formula & symmetry & system & method & remark & result \\
\hline
4H-SiC & P63mc & Cd on Si's site, in its lowest form at each charge & r2SCAN & not checked against measurements & relaxation volume at charge -2, Fermi level at the top of the valence band 11.7 Å^3; relaxation volume (charge state -2, electron reservoir at the CBM) 11.0 Å^3; strain derivative of the defect formation energy, dE_f/dε, for biaxial tension in the (001) plane, q = -2, EF at the VBM -232 meV/%; formation energy change per unit tensile strain under [100] uniaxial stress, q = -2, EF at the valence band maximum -93 meV/% \\
Si-I & - & substitutional Ag atom (Ag_{Si}), global-minimum configuration found for each charge state & r2SCAN & - & relaxation volume at charge -2, Fermi level at the top of the valence band 4.0 Å^3; relaxation volume (charge state -2, electron reservoir at the CBM) 9.6 Å^3; (dE_f/dε_∥)_min over orientations, (001) biaxial strain, tension positive, q = -2, EF = E_VBM -106 meV/%; largest (most positive) strain derivative of the formation energy among defect orientations, (001) biaxial tension, charge state -2, Fermi level at the valence band maximum 7 meV/%; strain derivative of the defect formation energy for uniaxial stress along [110] (tensile strain positive), charge state -2, EF at the VBM, minimum over defect orientations -50 meV/%; maximum strain derivative of the defect formation energy over orientations, uniaxial tension along [110], charge state -2, Fermi level at the VBM 3 meV/% \\